Simulation summary

formula; symmetry; theory; E_form [eV atom⁻¹]
Al2Mn3Zr; P4/mmm, tetragonal; hybrid DFT (HSE06); -0.12